Calculated properties

Within r²SCAN molecular dynamics, the recoil ejection of CuH from the surface of copper (110) (clean starting surface, added hydrogen coverage 1.4 nm⁻²) (kick along the outward normal to the group CuH as a whole with ligands that it shared with its neighbours, which has 7 Cu-Cu and 2 H-Cu bonds to the surface and whose Cu lies 0.51 Å below the highest atom, 0.72 nm² cell at 0 K, one trajectory after a recoil of 4.787 eV) is found to have a maximum retarding force on the recoiling CuH fragment of 1.84 eV/Å, a Δz(CuH) at peak force of 1.38 Å, a CuH exit angle relative to the normal as it clears the surface of 36 degrees, a lateral center-of-mass kinetic energy of CuH upon detachment from the surface of 0.14 eV, a ro-vibrational KE of CuH upon detachment from the surface of 0.03 eV and a total kinetic energy of the slab atoms at the moment the CuH comes clear of 0.32 eV.